DFT results

Crystal & Space group & System & Method & Result \\
\hline
BiNi$_2$MoO$_4$NF$_2$ & Cm, monoclinic & - & r²SCAN+rVV10 & energy of formation -1.47 eV per atom \\
Nb$_3$Mn$_3$ZnSi$_2$ & P$\bar{6}$2c, hexagonal & - & DFT (r2SCAN) & calculated band gap 0.00 eV \\
perovskite gadolinium scandate & - & - & hybrid DFT (HSE06) & calculated least direct gap 6.18 eV; calculated band gap with spin-orbit coupling 6.16 eV \\
Cu2AlS3 & Cc & - & PBEsol+DMFT at 600 K with a fixed double counting & magnetic ions' share of the states at the poorer edge of the gap by DMFT, taken as 0 if there is no gap or a wide band sets it 0.00 % \\
PtHg & P4/mmm & (111) surface & DFT (r2SCAN) & surface energy 0.90 J/m² \\
ilmenite-type CuVO$_3$ & R$\bar{3}$, rhombohedral & - & DFT (r2SCAN) & energy of formation -1.92 eV per atom \\
Al2SiTe & I-42d & - & r²SCAN+rVV10 & net moment 0.00 μB per atom \\
In$_2$Ge$_2$Te$_5$ & P1, triclinic & - & r²SCAN+rVV10 & volume 31.9 Å³ per atom \\
Ti$_2$V$_4$Mo$_3$C$_9$ & P$\bar{6}$m2, hexagonal & - & DFT (r2SCAN) & shear modulus 226 GPa; Young's modulus 545 GPa \\
PdRu2O4 & P21/c & - & DFT (r2SCAN) & largest atomic moment 0.77 μB; magnetisation 0.00 T; size of the spin polarisation at Fermi level 0.00 %; lead of parallel spins over the best other order -29 meV per magnetic atom \\
Bi2TaO5 & Immm & - & r²SCAN+rVV10 & energy of formation -1.84 eV per atom \\
Cu$_3$As$_2$ & Ibam, orthorhombic & - & r²SCAN+rVV10 & density 7.64 g/cm³; energy above competing phases 49 meV/atom; cohesive energy 3.65 eV/atom; states at Fermi level 0.43 per eV per atom \\
ZnInTe & P$\bar{4}$m2, tetragonal & - & r²SCAN+rVV10 & density 6.13 g/cm³; energy above competing phases 104 meV/atom; cohesive energy 2.53 eV/atom; states at Fermi level 0.28 per eV per atom \\
HgSeS3 & P31 & - & DFT (r2SCAN) & net moment 0.00 μB per atom \\
CaV2O5 & Pmmn & - & r²SCAN+U & shear modulus 49 GPa; Young's modulus 122 GPa \\
Ti$_3$CrC$_4$ & Pm$\bar{3}$m, cubic & - & DFT (r2SCAN) & net moment 0.00 μB per atom \\